First-principles data

Calculations on Li2HCl (R-3m, #166) (uniaxially strained by +3% along [1-100], zero transverse strain) with PBEsol yield an energy difference ΔE with respect to the unstrained lattice of 2.260 meV/atom and a uniaxial stress σ (positive in tension) of 1.827 GPa.